Calculations on Ta₂NbN₃ (P6̄, hexagonal) with PET-OMAD-S (machine-learned potential) yield a formation energy of -1.31 eV per atom.
Calculations on ZrTiTe₄ (P3̄m1, trigonal) with r2SCAN+rVV10 (remark: doubtful: it includes the strain energy of another functional's geometry) yield a formation energy of -0.91 eV per atom.
With PET-OMat-S (machine-learned potential), we obtain for AuCoSn₂ (Pmma, orthorhombic) a formation energy of -0.11 eV per atom.
With PBE, we obtain for LuFe₆Ga₆ (Immm, orthorhombic) a formation energy of -0.31 eV per atom.
Calculations on Mg₂MnZnO₄ (P4mm, tetragonal) with PBEsol (remark: not the ground state) yield a formation energy of -2.00 eV per atom.
With SevenNet-l3i5 (machine-learned potential), we obtain for Rb₂ZnCuCl₆ (P3̄m1, trigonal) a formation energy of -1.31 eV per atom.
With LAK, we obtain for TiMnO₄ (Cmmm, orthorhombic) (remark: doubtful: it includes the strain energy of another functional's geometry) a formation energy of -2.75 eV per atom.
With TPSS, we obtain for Ge₅Se₂Te₃ (R3̄m, rhombohedral) a formation energy of -0.15 eV per atom.